Simulation summary

NbO2 [#12], +2.25% biaxial strain in the (001) plane
functional: WC
remark: doubtful: the average over energy may be far from the value at the Fermi level itself, and can even change the other way
DOS near E_F (about ±0.4 eV): 0.336 states/eV per atom